Simulation summary

BaRhZn3 (Pm-3m) by r²SCAN -> field gradient Vzz (Ba) 0.00 ×10²¹ V/m², field gradient Vzz (Rh) 0.00 ×10²¹ V/m², field gradient Vzz (Zn) -12.4 ×10²¹ V/m², field gradient's asymmetry (Zn) 0.00, quadrupole coupling size (Zn) 36.6 MHz, highest NQR line (Zn) 11.0 MHz
Y-Rh-Sn compound YRh2Sn (P4/mmm) by r²SCAN -> states at the Fermi level 0.56 per eV per atom
silver manganese vanadium telluride Ag2MnV2Te6 (C2/m) by r²SCAN+rVV10 -> electrons per atom (filled shells, Te 5s) 1.8, band centre from the Fermi level (filled shells, Te 5s) -11.28 eV, electrons per atom (filled shells, Te 5p) 4.6, band centre from the Fermi level (filled shells, Te 5p) -2.88 eV
Mg2Pd5P (Pbam) by r²SCAN -> plasma frequency 3.52 eV, rms Fermi velocity 4.37 ×10⁵ m/s, resistivity times mean free path 18.8 ×10⁻¹⁶ Ω m², lowest plasma frequency 3.03 eV, highest plasma frequency 3.95 eV, resistivity times mean free path along best axis 14.7 ×10⁻¹⁶ Ω m²